DFT results

compound & space group & theory & interband ε2 (3 eV) & interband ε2 (5 eV) \\
\hline
cubic InRh$_{7}$ & Fm$\bar{3}$m & DFT-r2SCAN & 14 & 4.7 \\